Simulation summary

Q: What does DFT-PBEsol give for Ca4TeSI2 (P2/m) (constrained to the Ba4TeSI2 lattice)?
A: The lowest optical phonon at the zone centre (negative if imaginary) is -46.79 cm⁻¹.